baddeleyite-type hafnia, pair made of a Nb dopant on a Hf site and a F interstitial, charge -1, spin 1/2, about C1 symmetry, nucleus: Nb with 7 O at 2.02 to 2.35 Å and 1 F at 2.50 Å, part of the defect and with the most spin by DD-PBE0 on HSE06 geometries -> Voronoi atomic spin population ρ 0.795 electrons